Calculated properties

Compound	Theory	Energy change in the hop [eV]	Migration barrier [eV]
O-Si⁴⁺-O pathway for silicon migration around site 33 in glassy SiO2 (model C, θ(Si-O-Si) = 126° and 155°)	r2SCAN (CP2K, on a learned potential's structure)	-0.365	2.64
C hopping along C(for Si²⁺)-C(for O)-C(for Si³⁺) at a Si(111)/SiO2 interface, model A (across 38: Si-O-Si 154°)	PET-MAD (a learned potential)	0.000	3.71
sulfur diffusion via the Si²⁺–O–Si⁴⁺ bridge (across site 32, ∠Si–O–Si = 168°) in Si(001)/SiO2 interface model B strained by +6.0%	PET-MAD (a learned potential)	0.464	2.44
Al migration along the Si⁰-Si³⁺-O path at a rough Si(001)/SiO2 interface (entry 6, Si-Si bond length 2.26 Å, Si-O-Si angle 129°) in the +2 charge state	PET-MAD (a learned potential)	-0.111	0.26
O-Si(IV)-O pathway for oxygen transport in amorphous SiO2 (structure A, around site 1, 119° and 138° Si-O-Si linkages)	r2SCAN (VASP, relaxed, test path: True)	0.205	1.97
B hopping along Si⁰-Si²⁺-O at a rough Si(001)/SiO2 interface (entry 27: Si-Si 2.45 Å, Si-O-Si 142°)	PET-MAD (a learned potential)	-0.00891	2.65